Calculated properties

## ScInTe₃ (R3m, No. 160)
HSE06 hybrid DFT results
calculated smallest direct gap: 1.30 eV
calculated SOC-corrected band gap: 0.94 eV
crystal density: 5.28 g/cc
energy above the convex hull of competing phases: 12 meV per atom

## (101̄2) LiBiSnTe₃ surface (P3m1, No. 156)
r2SCAN+rVV10 results
surface energy σ: 0.35 J/m²

## brownmillerite-type Sr₂Fe₂O₅ (Ima2, No. 46)
r2SCAN+U, with HSE06's ε∞ results
maximum thickness-extensional electromechanical coupling k_t²: 0.8 %
maximum piezoelectric voltage constant g33: 24.0 mV m/N
max. harvester FoM e31,f²/ε: 3.4 GPa
largest squared coupling factor of the thickness-shear mode: 2.2 %

## (111) Mg₅In₃ surface (Fmmm, No. 69)
r2SCAN+rVV10 results
surface energy σ: 0.81 J/m²

## Ta₂Cu (I4/mmm, No. 139)
r2SCAN meta-GGA results
volume per atom: 16.0 A^3/atom

## Hf3ZrO8 (P1)
HSE06 hybrid DFT results
calculated smallest direct gap: 6.05 eV
calculated SOC-corrected band gap: 5.76 eV

## alpha-Mg3Bi2 (P-3m1)
optB86b-vdW results
volume per atom: 28.0 A^3/atom

## D019 trititanium aluminide
GGA-PBEsol results
crystal density: 4.39 g/cc
energy above the convex hull of competing phases: -45 meV per atom
total DOS at the Fermi energy: 0.58 per eV per atom
experiment: density = 4.2 g/cm³

## AgMgGaTe₃ (C222₁, No. 20)
r2SCAN+rVV10 results
volume per atom: 31.2 A^3/atom

## ordered Mg₀.₁₂₅Zn₀.₈₇₅Se (F4̄3m, No. 216)
HSE06 with spin-orbit coupling where it matters, at 300 K results
density of states effective mass of holes calculated with the HSE06 hybrid functional: 1.10 mₑ

## Zr₄Os₂N (Fd3̄m, No. 227)
r2SCAN meta-GGA results
formation energy per atom: -0.92 eV/atom

## CrTa2O6 (P21/c)
r2SCAN+U results
crystal density: 8.10 g/cc
energy above the convex hull of competing phases: 22 meV per atom

## MgNiIr (Imma, No. 74)
r2SCAN meta-GGA results
crystal density: 10.54 g/cc
energy above the convex hull of competing phases: 15 meV per atom
energy of cohesion: 4.77 eV/atom
total DOS at the Fermi energy: 0.68 per eV per atom

## (101) Sr₂SiS₄ surface (P2₁, No. 4)
r2SCAN meta-GGA results
surface energy σ: 0.42 J/m²

## PbCo₂(HPO₃)₃ (R3m, No. 160)
r2SCAN+U results
shear elastic modulus: 33 GPa
E: 88 GPa

## (010) CuCdAlTe₃ surface (Cm, No. 8)
r2SCAN meta-GGA results
surface energy σ: 0.33 J/m²

## NaAgGa₂O₄ (P3̄m1, No. 164)
r2SCANh results
εs: 10.0

## (100) Sn₃Se₃S surface (P2₁/m, No. 11)
r2SCAN+rVV10 results
surface energy σ: 0.26 J/m²

## Fe₁₃Si₂ (P1̄, No. 2)
r2SCAN, for the best-conducting or the mean polarisation results
remark: above a zero of ε1 at 6.79 eV that is too damped to count
energy of the first plasmon for the polarisation of highest conductivity or averaged over polarisations: 17.74 eV

## PtCdBi (F-43m)
r2SCAN+rVV10 results
bulk modulus K: 102 GPa

## PbGe2I6 (R-3m)
HSE06+D3 results
formation energy per atom: -0.43 eV/atom

## HfCo₂Si₂ (I4/mmm, No. 139)
r2SCAN, for the best-conducting or the mean polarisation results
remark: above a zero of ε1 at 1.97 eV that is too damped to count
energy of the first plasmon for the polarisation of highest conductivity or averaged over polarisations: 19.80 eV

## Ti3NbC4 (R-3m)
r2SCAN+rVV10 results
formation energy per atom: -0.94 eV/atom

## Cd₂ZnSe₃ (Imm2, No. 44)
HSEsol results
formation energy per atom: -0.77 eV/atom